First-principles data

Within r2SCAN meta-GGA, the calcium nickel antimonide CaNiSb$_{2}$ (space group P4/nmm, No. 129) is found to have a density of states within about 0.4 eV of the Fermi level of 0.541 states/eV per atom.

Si$_\text{Ge}$ in skutterudite SrPt$_{4}$Ge$_{12}$ (4.17% Si) was studied in MS0, where its density of states within about 0.4 eV of the Fermi level equals 0.471 states/eV per atom.